## FePt4Zn (No. 123), -4.5% biaxial strain parallel to (001)
HSE results
density of states N(E) averaged over approximately EF ± 0.2 eV: 0.323 states/eV per atom
degree of spin polarisation around EF: -15.19 %
max. atomic spin moment ms: 3.468 μ_B